Relaxed structures from a DFT study of Si on Pt's site at the coherent twin boundary on (111) in Pt (Fm-3m)

They can include metastable forms and reference structures, such as a clean host or a free molecule. Learned potentials proposed many of the starting structures, and made any amorphous part.

A guest at one site (Pt191Si), relaxed in r2SCAN:
192
Lattice="8.3613 -4.8274 0 0 9.6548 0 0 0 36.4897" pbc="T T T"
Pt 5.574 -3.218 2.237
Pt 6.967 -0.804 2.236
Pt 6.968 4.023 2.236
Pt 0 6.437 2.237
Pt 2.787 6.436 2.236
Pt 1.395 -0.801 2.255
Pt 4.179 -0.801 2.255
Pt 0.003 1.609 2.255
Pt 2.787 1.609 2.279
Pt 5.571 1.609 2.255
Pt 1.396 4.02 2.255
Pt 4.179 4.02 2.255
Pt 2.787 -1.599 4.525
Pt 5.583 -1.612 4.513
Pt 6.974 0.798 4.513
Pt 0.008 3.213 4.525
Pt 5.566 3.213 4.525
Pt 8.353 3.216 4.513
Pt 1.396 5.641 4.513
Pt 4.178 5.641 4.513
Pt 6.961 5.626 4.513
Pt 1.393 0.804 4.561
Pt 4.181 0.804 4.561
Pt 2.787 3.219 4.561
Pt 4.188 -2.388 6.789
Pt 6.987 -2.433 6.789
Pt 5.61 -0.02 6.788
Pt 6.949 2.394 6.789
Pt 0.026 4.821 6.789
Pt 5.548 4.821 6.789
Pt 8.326 4.807 6.788
Pt 2.787 4.868 6.788
Pt 1.386 7.267 6.789
Pt 2.787 0.032 6.862
Pt 1.421 2.398 6.862
Pt 4.153 2.398 6.862
Pt 5.574 -3.218 9.085
Pt 6.995 -0.82 9.085
Pt 1.401 -0.75 9.085
Pt 4.173 -0.75 9.085
Pt 0.051 1.588 9.085
Si 2.787 1.609 9.085
Pt 5.523 1.588 9.085
Pt 1.437 3.989 9.085
Pt 4.137 3.989 9.085
Pt 6.941 4.007 9.085
Pt 0 6.437 9.085
Pt 2.787 6.468 9.085
Pt 2.787 0.032 11.308
Pt 1.421 2.398 11.308
Pt 4.153 2.398 11.308
Pt 4.188 -2.388 11.381
Pt 6.987 -2.433 11.381
Pt 5.61 -0.02 11.383
Pt 6.949 2.394 11.381
Pt 0.026 4.821 11.381
Pt 5.548 4.821 11.381
Pt 8.326 4.807 11.383
Pt 2.787 4.868 11.383
Pt 1.386 7.267 11.381
Pt 2.787 -1.599 13.645
Pt 1.393 0.804 13.61
Pt 4.181 0.804 13.61
Pt 0.008 3.213 13.645
Pt 2.787 3.219 13.61
Pt 5.566 3.213 13.645
Pt 5.583 -1.612 13.658
Pt 6.974 0.798 13.658
Pt 8.353 3.216 13.658
Pt 1.396 5.641 13.658
Pt 4.178 5.641 13.658
Pt 6.961 5.626 13.658
Pt 5.574 -3.218 15.934
Pt 1.395 -0.801 15.916
Pt 4.179 -0.801 15.916
Pt 6.967 -0.804 15.935
Pt 0.003 1.609 15.916
Pt 2.787 1.609 15.891
Pt 5.571 1.609 15.916
Pt 1.396 4.02 15.916
Pt 4.179 4.02 15.916
Pt 6.968 4.023 15.935
Pt 0 6.437 15.934
Pt 2.787 6.436 15.935
Pt 4.181 -2.412 18.206
Pt 6.969 -2.415 18.206
Pt 0.001 0 18.2
Pt 2.787 0.002 18.189
Pt 5.573 0 18.2
Pt 1.395 2.413 18.189
Pt 4.179 2.413 18.189
Pt 6.966 2.413 18.206
Pt 0.002 4.827 18.206
Pt 2.787 4.826 18.2
Pt 5.572 4.827 18.206
Pt 1.393 7.243 18.206
Pt 2.787 -1.607 20.478
Pt 5.575 -1.609 20.482
Pt 1.394 0.805 20.47
Pt 4.181 0.805 20.47
Pt 6.968 0.804 20.482
Pt 0.002 3.217 20.478
Pt 2.787 3.218 20.47
Pt 5.572 3.217 20.478
Pt 8.36 3.218 20.482
Pt 1.394 5.633 20.482
Pt 4.18 5.633 20.482
Pt 6.967 5.631 20.482
Pt 2.787 1.609 22.747
Pt 5.574 -3.218 22.758
Pt 1.393 -0.803 22.753
Pt 4.181 -0.803 22.753
Pt 6.969 -0.806 22.757
Pt 0.001 1.608 22.753
Pt 5.573 1.608 22.753
Pt 1.395 4.023 22.753
Pt 4.179 4.023 22.753
Pt 6.966 4.022 22.757
Pt 0 6.437 22.758
Pt 2.787 6.438 22.757
Pt 4.181 -2.413 25.028
Pt 6.969 -2.414 25.028
Pt 0 0 25.027
Pt 2.787 0.001 25.025
Pt 5.574 0 25.027
Pt 1.394 2.413 25.025
Pt 4.18 2.413 25.025
Pt 6.967 2.413 25.028
Pt 0.001 4.827 25.028
Pt 2.787 4.828 25.027
Pt 5.573 4.827 25.028
Pt 1.393 7.242 25.028
Pt 6.968 -4.023 27.33
Pt 2.787 -1.609 27.33
Pt 5.574 -1.609 27.33
Pt 1.393 0.805 27.33
Pt 4.181 0.805 27.33
Pt 6.968 0.805 27.33
Pt 0 3.218 27.33
Pt 2.787 3.218 27.33
Pt 5.574 3.218 27.33
Pt 1.393 5.632 27.33
Pt 4.181 5.632 27.33
Pt 0 8.046 27.33
Pt 4.181 -2.413 29.632
Pt 6.969 -2.414 29.632
Pt 0 0 29.633
Pt 2.787 0.001 29.636
Pt 5.574 0 29.633
Pt 1.394 2.413 29.636
Pt 4.18 2.413 29.636
Pt 6.967 2.413 29.632
Pt 0.001 4.827 29.632
Pt 2.787 4.828 29.633
Pt 5.573 4.827 29.632
Pt 1.393 7.242 29.632
Pt 5.574 -3.218 31.902
Pt 1.393 -0.803 31.908
Pt 4.181 -0.803 31.908
Pt 6.969 -0.806 31.904
Pt 0.001 1.608 31.908
Pt 2.787 1.609 31.913
Pt 5.573 1.608 31.908
Pt 1.395 4.023 31.908
Pt 4.179 4.023 31.908
Pt 6.966 4.022 31.904
Pt 0 6.437 31.902
Pt 2.787 6.438 31.904
Pt 2.787 -1.607 34.182
Pt 5.575 -1.609 34.178
Pt 1.394 0.805 34.191
Pt 4.181 0.805 34.191
Pt 6.968 0.804 34.178
Pt 0.002 3.217 34.182
Pt 2.787 3.218 34.191
Pt 5.572 3.217 34.182
Pt 8.36 3.218 34.178
Pt 1.394 5.633 34.178
Pt 4.18 5.633 34.178
Pt 6.967 5.631 34.178
Pt 4.181 -2.412 36.454
Pt 6.969 -2.415 36.454
Pt 0.001 0 36.46
Pt 2.787 0.002 36.472
Pt 5.573 0 36.46
Pt 1.395 2.413 36.472
Pt 4.179 2.413 36.472
Pt 6.966 2.413 36.454
Pt 0.002 4.827 36.454
Pt 2.787 4.826 36.46
Pt 5.572 4.827 36.454
Pt 1.393 7.243 36.454

A guest at one site (Pt191Si), relaxed in r2SCAN:
192
Lattice="8.3613 -4.8274 0 0 9.6548 0 0 0 36.4897" pbc="T T T"
Pt 5.57 -3.216 2.232
Pt 8.358 -3.216 2.237
Pt 1.391 -0.803 2.237
Pt 4.176 -0.8 2.245
Pt 6.961 -0.801 2.234
Pt 8.358 1.61 2.232
Pt 1.392 4.022 2.245
Pt 6.969 4.027 2.224
Pt 2.784 6.434 2.234
Pt 2.783 1.611 2.261
Pt 5.568 1.614 2.25
Pt 4.178 4.021 2.25
Pt 5.567 -1.607 4.515
Pt 8.353 -1.606 4.506
Pt 1.381 0.801 4.523
Pt 4.176 0.81 4.547
Pt 6.964 0.802 4.511
Pt 2.787 3.217 4.547
Pt 5.562 3.215 4.526
Pt 8.347 3.213 4.504
Pt 1.389 5.631 4.515
Pt 4.173 5.636 4.511
Pt 6.953 5.628 4.504
Pt 2.782 8.043 4.506
Pt 4.175 -2.367 6.794
Pt 6.972 -2.418 6.781
Pt 2.751 0.019 6.799
Pt 5.593 -0.009 6.8
Pt 1.389 2.379 6.799
Pt 6.973 2.399 6.781
Pt 0.034 4.805 6.794
Pt 5.561 4.845 6.781
Pt 8.332 4.814 6.774
Pt 2.786 4.854 6.8
Pt 1.389 7.253 6.781
Pt 4.145 2.397 6.886
Pt 8.333 -3.263 9.085
Pt 5.533 -3.05 9.085
Pt 7.025 -0.796 9.085
Pt 4.04 -0.495 9.085
Pt 5.7 1.654 9.085
Si 3.136 1.814 9.085
Pt 1.588 3.752 9.085
Pt 6.989 4.039 9.085
Pt 4.28 4.114 9.085
Pt 0.122 6.322 9.085
Pt 2.82 6.487 9.085
Pt 1.337 8.853 9.085
Pt 4.145 2.397 11.284
Pt 4.175 -2.367 11.376
Pt 6.972 -2.418 11.389
Pt 2.751 0.019 11.37
Pt 5.593 -0.009 11.37
Pt 1.389 2.379 11.37
Pt 6.973 2.399 11.389
Pt 0.034 4.805 11.376
Pt 5.561 4.845 11.389
Pt 8.332 4.814 11.396
Pt 2.786 4.854 11.37
Pt 1.389 7.253 11.389
Pt 1.381 0.801 13.647
Pt 4.176 0.81 13.623
Pt 2.787 3.217 13.623
Pt 5.562 3.215 13.644
Pt 5.567 -1.607 13.655
Pt 8.353 -1.606 13.664
Pt 6.964 0.802 13.659
Pt 8.347 3.213 13.666
Pt 1.389 5.631 13.655
Pt 4.173 5.636 13.659
Pt 6.953 5.628 13.666
Pt 2.782 8.043 13.664
Pt 5.57 -3.216 15.938
Pt 8.358 -3.216 15.933
Pt 1.391 -0.803 15.933
Pt 4.176 -0.8 15.925
Pt 6.961 -0.801 15.936
Pt 2.783 1.611 15.909
Pt 5.568 1.614 15.92
Pt 8.358 1.61 15.938
Pt 1.392 4.022 15.925
Pt 4.178 4.021 15.92
Pt 6.969 4.027 15.946
Pt 2.784 6.434 15.936
Pt 4.179 -2.408 18.21
Pt 6.967 -2.41 18.213
Pt 0.001 0.004 18.215
Pt 2.787 0.005 18.2
Pt 5.574 0.004 18.201
Pt 1.395 2.417 18.2
Pt 4.18 2.417 18.193
Pt 6.966 2.415 18.21
Pt 0.001 4.829 18.21
Pt 2.787 4.83 18.201
Pt 5.572 4.831 18.21
Pt 1.393 7.244 18.213
Pt 6.966 -4.019 20.488
Pt 2.786 -1.603 20.484
Pt 5.574 -1.604 20.485
Pt 1.394 0.808 20.479
Pt 4.182 0.81 20.474
Pt 6.969 0.807 20.483
Pt 0.002 3.22 20.484
Pt 2.79 3.222 20.474
Pt 5.575 3.222 20.481
Pt 1.395 5.634 20.485
Pt 4.18 5.638 20.483
Pt -0.001 8.048 20.488
Pt 5.574 -3.214 22.761
Pt 1.393 -0.8 22.758
Pt 4.181 -0.799 22.755
Pt 6.969 -0.802 22.759
Pt 0.001 1.612 22.758
Pt 2.787 1.613 22.751
Pt 5.574 1.612 22.754
Pt 1.395 4.026 22.755
Pt 4.18 4.026 22.754
Pt 6.966 4.026 22.76
Pt 0 6.439 22.761
Pt 2.787 6.442 22.759
Pt 4.18 -2.409 25.029
Pt 6.968 -2.411 25.03
Pt -0.001 0.003 25.029
Pt 2.787 0.004 25.027
Pt 5.574 0.004 25.028
Pt 1.394 2.417 25.027
Pt 4.18 2.417 25.026
Pt 6.967 2.416 25.029
Pt 0.001 4.83 25.029
Pt 2.787 4.831 25.028
Pt 5.572 4.831 25.029
Pt 1.393 7.245 25.03
Pt 6.967 -4.019 27.33
Pt 2.786 -1.606 27.33
Pt 5.573 -1.606 27.33
Pt 8.36 -1.606 27.33
Pt 1.392 0.808 27.33
Pt 4.18 0.808 27.33
Pt 6.967 0.808 27.33
Pt 2.786 3.221 27.33
Pt 5.574 3.222 27.33
Pt 1.393 5.635 27.33
Pt 4.18 5.635 27.33
Pt -0.001 8.049 27.33
Pt 4.18 -2.409 29.631
Pt 6.968 -2.411 29.63
Pt -0.001 0.003 29.63
Pt 2.787 0.004 29.633
Pt 5.574 0.004 29.632
Pt 1.394 2.417 29.633
Pt 4.18 2.417 29.634
Pt 6.967 2.416 29.631
Pt 0.001 4.83 29.631
Pt 2.787 4.831 29.632
Pt 5.572 4.831 29.631
Pt 1.393 7.245 29.63
Pt 5.574 -3.214 31.899
Pt 1.393 -0.8 31.902
Pt 4.181 -0.799 31.904
Pt 6.969 -0.802 31.901
Pt 0.001 1.612 31.902
Pt 2.787 1.613 31.908
Pt 5.574 1.612 31.906
Pt 1.395 4.026 31.904
Pt 4.18 4.026 31.906
Pt 6.966 4.026 31.899
Pt 0 6.439 31.899
Pt 2.787 6.442 31.901
Pt 6.966 -4.019 34.171
Pt 2.786 -1.603 34.176
Pt 5.574 -1.604 34.174
Pt 1.394 0.808 34.181
Pt 4.182 0.81 34.185
Pt 6.969 0.807 34.176
Pt 0.002 3.22 34.176
Pt 2.79 3.222 34.185
Pt 5.575 3.222 34.179
Pt 1.395 5.634 34.174
Pt 4.18 5.638 34.176
Pt -0.001 8.048 34.171
Pt 4.179 -2.408 36.45
Pt 6.967 -2.41 36.447
Pt 0.001 0.004 36.445
Pt 6.966 2.415 36.45
Pt 0.001 4.829 36.45
Pt 5.572 4.831 36.45
Pt 1.393 7.244 36.447
Pt 2.787 0.005 36.459
Pt 5.574 0.004 36.458
Pt 1.395 2.417 36.459
Pt 4.18 2.417 36.466
Pt 2.787 4.83 36.458

A guest at one site (Pt191Si), relaxed in r2SCAN:
192
Lattice="8.3613 -4.8274 0 0 9.6548 0 0 0 36.4897" pbc="T T T"
Pt 4.18 -0.806 2.241
Pt 6.962 -0.793 2.241
Pt 5.559 1.609 2.241
Pt 1.385 4.035 2.241
Pt 4.167 4.021 2.241
Pt 2.788 6.437 2.241
Pt 5.572 -3.218 2.25
Pt 8.354 -3.213 2.277
Pt 1.387 -0.802 2.277
Pt 2.775 1.61 2.25
Pt 8.354 1.619 2.25
Pt 6.959 4.026 2.277
Pt 2.809 -1.622 4.513
Pt 5.596 -1.615 4.521
Pt 8.354 -1.572 4.513
Pt 4.151 0.788 4.521
Pt 6.955 0.838 4.521
Pt 2.751 3.212 4.521
Pt 5.538 3.205 4.513
Pt 4.196 5.615 4.521
Pt 1.392 5.665 4.521
Pt 6.993 -4.038 4.575
Pt 1.353 0.789 4.575
Pt 8.354 3.26 4.575
Pt 6.987 -2.452 6.782
Pt 4.179 -2.413 6.778
Pt 2.73 0.001 6.782
Pt 5.567 0.004 6.776
Pt 8.354 0.01 6.778
Pt 1.359 2.376 6.782
Pt 4.168 2.414 6.778
Pt 6.983 2.462 6.782
Pt 2.78 4.831 6.776
Pt 5.616 4.828 6.782
Pt 1.364 7.289 6.782
Si 8.355 -4.824 6.868
Pt 8.354 -3.235 9.029
Pt 1.368 -0.791 9.028
Pt 6.978 4.037 9.029
Pt 5.541 -3.2 9.085
Pt 4.158 -0.784 9.069
Pt 6.953 -0.822 9.069
Pt 2.806 1.628 9.085
Pt 5.588 1.617 9.069
Pt 8.354 1.583 9.085
Pt 1.393 4.005 9.069
Pt 4.188 4.043 9.069
Pt 2.758 6.445 9.069
Pt 8.354 -4.824 11.361
Pt 4.167 -2.407 11.377
Pt 6.962 -2.416 11.372
Pt 2.774 0.006 11.372
Pt 5.567 0.004 11.373
Pt 8.354 -0.004 11.377
Pt 1.385 2.411 11.372
Pt 4.18 2.421 11.377
Pt 6.965 2.421 11.372
Pt 2.78 4.831 11.373
Pt 5.573 4.833 11.372
Pt 1.382 7.249 11.372
Pt 6.96 -4.019 13.643
Pt 2.779 -1.605 13.645
Pt 8.354 -1.606 13.645
Pt 1.387 0.808 13.643
Pt 5.568 3.222 13.645
Pt 8.354 3.221 13.643
Pt 5.565 -1.605 13.651
Pt 4.175 0.809 13.651
Pt 6.961 0.806 13.651
Pt 2.782 3.223 13.651
Pt 1.386 5.633 13.651
Pt 4.172 5.637 13.651
Pt 5.567 -3.215 15.925
Pt 8.354 -3.215 15.919
Pt 1.386 -0.801 15.919
Pt 4.173 -0.801 15.926
Pt 6.961 -0.802 15.926
Pt 2.78 1.613 15.925
Pt 5.568 1.613 15.926
Pt 8.354 1.612 15.925
Pt 1.386 4.025 15.926
Pt 4.174 4.026 15.926
Pt 6.961 4.026 15.919
Pt 2.78 6.441 15.926
Pt 8.354 -4.824 18.198
Pt 4.174 -2.411 18.203
Pt 6.962 -2.411 18.2
Pt 2.78 0.003 18.2
Pt 5.567 0.003 18.204
Pt 8.354 0.004 18.203
Pt 1.386 2.417 18.2
Pt 4.173 2.417 18.203
Pt 6.961 2.418 18.2
Pt 2.78 4.831 18.204
Pt 5.568 4.83 18.2
Pt 1.387 7.245 18.2
Pt 6.961 -4.02 20.477
Pt 2.78 -1.606 20.479
Pt 5.568 -1.606 20.48
Pt 8.354 -1.606 20.479
Pt 1.386 0.808 20.477
Pt 4.173 0.808 20.48
Pt 6.961 0.808 20.48
Pt 2.78 3.221 20.48
Pt 5.567 3.222 20.479
Pt 8.354 3.222 20.477
Pt 1.387 5.636 20.48
Pt 4.174 5.635 20.48
Pt 5.567 -3.215 22.755
Pt 8.354 -3.215 22.755
Pt 1.386 -0.801 22.755
Pt 4.173 -0.801 22.755
Pt 6.961 -0.801 22.755
Pt 2.78 1.612 22.755
Pt 5.567 1.613 22.755
Pt 8.354 1.613 22.755
Pt 1.386 4.026 22.755
Pt 4.174 4.026 22.755
Pt 6.961 4.026 22.755
Pt 2.78 6.44 22.755
Pt 8.354 -4.824 25.029
Pt 4.173 -2.41 25.027
Pt 6.961 -2.411 25.028
Pt 2.779 0.004 25.028
Pt 5.567 0.003 25.027
Pt 8.354 0.003 25.028
Pt 1.386 2.417 25.028
Pt 4.174 2.417 25.028
Pt 6.961 2.418 25.028
Pt 2.78 4.831 25.027
Pt 5.568 4.831 25.028
Pt 1.386 7.245 25.028
Pt 6.96 -4.019 27.334
Pt 2.78 -1.606 27.332
Pt 5.567 -1.605 27.33
Pt 8.354 -1.606 27.332
Pt 1.387 0.808 27.334
Pt 4.174 0.808 27.33
Pt 6.96 0.808 27.33
Pt 2.78 3.222 27.33
Pt 5.567 3.222 27.332
Pt 8.354 3.221 27.334
Pt 1.387 5.635 27.33
Pt 4.173 5.635 27.33
Pt 8.354 -4.824 29.64
Pt 4.175 -2.411 29.632
Pt 6.962 -2.41 29.635
Pt 2.779 0.003 29.635
Pt 5.567 0.004 29.631
Pt 8.354 0.006 29.632
Pt 1.385 2.417 29.635
Pt 4.172 2.416 29.632
Pt 6.96 2.418 29.635
Pt 2.78 4.831 29.631
Pt 5.568 4.83 29.635
Pt 1.387 7.246 29.635
Pt 5.568 -3.215 31.906
Pt 8.354 -3.215 31.914
Pt 1.386 -0.801 31.914
Pt 4.174 -0.802 31.904
Pt 6.961 -0.801 31.904
Pt 2.779 1.612 31.906
Pt 5.566 1.613 31.904
Pt 8.354 1.614 31.906
Pt 1.386 4.027 31.904
Pt 4.173 4.026 31.904
Pt 6.96 4.026 31.914
Pt 2.78 6.44 31.904
Pt 6.962 -4.02 34.191
Pt 2.78 -1.606 34.183
Pt 5.569 -1.606 34.179
Pt 8.354 -1.606 34.183
Pt 1.385 0.807 34.191
Pt 4.172 0.807 34.179
Pt 6.96 0.81 34.179
Pt 2.778 3.221 34.179
Pt 5.567 3.222 34.183
Pt 8.354 3.223 34.191
Pt 1.387 5.637 34.179
Pt 4.175 5.634 34.179
Pt 8.354 -4.824 36.485
Pt 4.172 -2.409 36.45
Pt 6.962 -2.413 36.465
Pt 2.776 0.004 36.465
Pt 5.567 0.004 36.454
Pt 8.354 0.002 36.45
Pt 1.385 2.414 36.465
Pt 4.175 2.418 36.45
Pt 6.963 2.42 36.465
Pt 2.78 4.831 36.454
Pt 5.57 4.831 36.465
Pt 1.384 7.247 36.465

A guest at one site (Pt191Si), relaxed in r2SCAN:
192
Lattice="8.3613 -4.8274 0 0 9.6548 0 0 0 36.4897" pbc="T T T"
Pt 8.36 -4.824 0.004
Pt 2.788 0.003 0.004
Pt 1.393 2.419 0.004
Pt 4.21 -0.817 2.241
Pt 6.937 4.011 2.241
Pt 1.393 4.062 2.241
Pt 1.393 -0.764 2.303
Pt 6.995 -0.808 2.252
Pt 0.031 1.596 2.305
Pt 2.755 1.596 2.305
Pt 5.553 1.595 2.252
Pt 8.355 1.642 2.252
Pt 4.153 4.019 2.252
Pt 5.595 6.422 2.252
Pt 2.793 6.47 2.252
Pt 7.013 -4.016 4.514
Pt 2.763 -1.561 4.513
Pt 5.573 -1.602 4.515
Si 1.393 0.813 4.547
Pt 4.134 0.812 4.514
Pt 6.968 0.812 4.515
Pt 0.023 3.184 4.514
Pt 2.763 3.184 4.514
Pt 5.574 3.225 4.515
Pt 1.393 5.638 4.515
Pt 4.18 5.639 4.515
Pt 0.023 8.094 4.513
Pt 0.03 0.026 6.723
Pt 2.756 0.026 6.723
Pt 1.393 2.388 6.724
Pt 4.153 -2.397 6.775
Pt 6.937 -2.388 6.785
Pt 5.553 0.028 6.775
Pt 8.354 -0.019 6.775
Pt 4.21 2.439 6.785
Pt 6.995 2.43 6.775
Pt 2.793 4.808 6.775
Pt 5.594 4.855 6.775
Pt 1.393 7.215 6.785
Pt 1.393 -0.793 9.045
Pt 0.001 1.617 9.046
Pt 2.785 1.617 9.046
Pt 5.574 -3.213 9.086
Pt 4.189 -0.8 9.075
Pt 6.971 -0.794 9.086
Pt 5.573 1.615 9.086
Pt 8.358 1.621 9.086
Pt 1.393 4.042 9.075
Pt 4.177 4.033 9.086
Pt 6.959 4.027 9.075
Pt 2.789 6.448 9.086
Pt 4.183 -2.404 11.387
Pt 6.974 -2.407 11.378
Pt 0 0.011 11.362
Pt 2.786 0.011 11.362
Pt 5.575 0.008 11.387
Pt 1.393 2.423 11.363
Pt 4.174 2.42 11.378
Pt 6.964 2.424 11.387
Pt 0.001 4.84 11.387
Pt 2.786 4.84 11.387
Pt 5.572 4.835 11.387
Pt 1.393 7.259 11.377
Pt 6.969 -4.014 13.649
Pt 2.787 -1.597 13.649
Pt 1.393 0.815 13.638
Pt 4.179 0.814 13.649
Pt 0.001 3.228 13.649
Pt 2.785 3.228 13.649
Pt 8.36 3.231 13.649
Pt 5.576 -1.6 13.657
Pt 6.967 0.815 13.659
Pt 5.571 3.227 13.657
Pt 1.393 5.645 13.657
Pt 4.18 5.643 13.659
Pt 5.574 -3.208 15.93
Pt 1.393 -0.793 15.923
Pt 4.179 -0.794 15.928
Pt 6.968 -0.795 15.93
Pt 0 1.619 15.923
Pt 2.786 1.619 15.923
Pt 5.573 1.619 15.93
Pt 1.393 4.032 15.928
Pt 4.18 4.032 15.93
Pt 6.968 4.034 15.928
Pt 0 6.447 15.93
Pt 2.786 6.447 15.93
Pt 4.18 -2.404 18.207
Pt 6.968 -2.405 18.206
Pt 0 0.01 18.203
Pt 2.786 0.01 18.203
Pt 5.574 0.009 18.207
Pt 1.393 2.423 18.203
Pt 4.179 2.423 18.206
Pt 6.967 2.423 18.207
Pt 0 4.837 18.207
Pt 2.786 4.837 18.207
Pt 5.574 4.837 18.207
Pt 1.393 7.251 18.206
Pt 6.967 -4.015 20.483
Pt 2.787 -1.6 20.483
Pt 5.574 -1.601 20.484
Pt 1.393 0.813 20.482
Pt 4.18 0.813 20.483
Pt 6.967 0.813 20.485
Pt 0 3.227 20.483
Pt 2.786 3.227 20.483
Pt 5.573 3.227 20.484
Pt 1.393 5.641 20.484
Pt 4.18 5.641 20.485
Pt -0.001 8.055 20.483
Pt 5.574 -3.211 22.76
Pt 1.393 -0.796 22.759
Pt 4.18 -0.797 22.76
Pt 6.968 -0.797 22.759
Pt 0 1.617 22.759
Pt 2.786 1.617 22.759
Pt 5.573 1.617 22.76
Pt 1.393 4.031 22.76
Pt 4.18 4.03 22.759
Pt 6.967 4.031 22.76
Pt 0 6.445 22.76
Pt 2.787 6.445 22.76
Pt 4.18 -2.407 25.032
Pt 6.968 -2.408 25.032
Pt 0 0.007 25.034
Pt 2.786 0.007 25.034
Pt 5.573 0.007 25.032
Pt 1.393 2.42 25.034
Pt 4.179 2.42 25.032
Pt 6.967 2.421 25.032
Pt 0 4.834 25.032
Pt 2.786 4.834 25.032
Pt 5.574 4.834 25.032
Pt 1.393 7.249 25.032
Pt 6.967 -4.018 27.337
Pt 2.787 -1.604 27.337
Pt 5.575 -1.605 27.334
Pt 1.393 0.81 27.34
Pt 4.18 0.809 27.337
Pt 6.967 0.81 27.332
Pt 0 3.224 27.337
Pt 2.786 3.224 27.337
Pt 5.573 3.223 27.334
Pt 8.36 3.224 27.337
Pt 1.393 5.638 27.334
Pt 4.18 5.637 27.332
Pt 4.181 -2.409 29.636
Pt 6.968 -2.41 29.638
Pt 0 0.005 29.644
Pt 2.787 0.005 29.644
Pt 5.574 0.004 29.636
Pt 1.393 2.418 29.644
Pt 4.179 2.418 29.638
Pt 6.967 2.418 29.636
Pt 0 4.832 29.636
Pt 2.786 4.832 29.636
Pt 5.574 4.832 29.636
Pt 1.393 7.246 29.638
Pt 5.575 -3.215 31.908
Pt 1.393 -0.799 31.918
Pt 4.179 -0.8 31.912
Pt 6.969 -0.801 31.908
Pt 0.001 1.612 31.919
Pt 2.785 1.612 31.919
Pt 5.573 1.612 31.908
Pt 8.36 1.614 31.908
Pt 1.393 4.026 31.912
Pt 4.179 4.027 31.908
Pt 6.968 4.027 31.912
Pt 2.787 6.442 31.908
Pt 6.971 -4.019 34.192
Pt 2.785 -1.603 34.192
Pt 5.573 -1.605 34.177
Pt 1.393 0.808 34.211
Pt 4.177 0.808 34.192
Pt 6.967 0.808 34.181
Pt 0.001 3.219 34.192
Pt 2.785 3.219 34.192
Pt 5.575 3.223 34.177
Pt 1.393 5.634 34.177
Pt 4.18 5.636 34.181
Pt 0.001 8.052 34.192
Pt 4.188 -2.413 36.457
Pt 6.973 -2.413 36.467
Pt 5.581 -0.001 36.457
Pt 4.175 2.415 36.467
Pt 6.959 2.415 36.457
Pt 0.001 4.84 36.457
Pt 2.785 4.84 36.457
Pt 5.567 4.826 36.457
Pt 1.393 7.251 36.466
